Calculated properties

Compound & Symmetry & System & Theory & Remark & Result \\
\hline
tetragonal HfO₂ & - & (100) surface, 19.5 Å thin film & LDA & - & IP 5.82 eV \\
SnSi₂Ge₃ & P3m1 & - & PBE & - & density of states N(E) averaged over approximately E_F ± 0.4 eV 0.082 states/eV per atom \\
MgCdZnO₃ & Cm & - & HSE06 & - & calculated largest eigenvalue gap in the neighborhood of the Fermi level 2.404 eV; calculated gap between the highest occupied and lowest unoccupied levels 2.404 eV \\
2H-WSSe & P6₃mc & nanosheet, 4L & r2SCAN+D3(BJ) & - & cleavage energy E_cl 0.55 J m-2 \\
ScSbSe₂Te & R3m & - & PBE+D3(BJ) & - & bulk modulus K 41 GPa \\
Al₄P₃As & R3m & neutral As-site vacancy, 32-site supercell & PBE & - & calculated largest eigenvalue gap in the neighborhood of the Fermi level 0.777 eV; calculated gap between the highest occupied and lowest unoccupied levels 0.000 eV \\
SnSi₃ & Pmn2₁ & - & r2SCAN & - & ΔE_f 0.11 eV per atom \\
Sn4Ge2Se3Te3 & Pm & neutral Ge vacancy (next to 1 Se and 5 Te), 24-atom cell, from the pure elements & PBEsol & - & ΔE_f 0.38 eV \\
Ru₂CoNi & Pmmm & (110) surface, 4.2 Å thin film & PBE & doubtful & magnetic moment 0.28 Bohr magnetons per atom \\
TiFe & - & (110)-oriented film, ca. 8 Å thick, outermost iron exchanged for osmium & LDA & - & density of states N(E) averaged over approximately E_F ± 0.2 eV 0.864 states/eV per atom \\
CuAlSe₂ & Amm2 & In atom occupying an Al lattice site, 1 in every 9 substituted & MACE-MPA-0 (machine-learned potential) & doubtful: it includes the strain energy of another functional's geometry & ΔE_sub 0.56 eV \\
FeCo2Pd2 & C2/m & (001) surface, 10.4 Å film & EAM (force field) & - & surface energy σ 1.92 J m-2 \\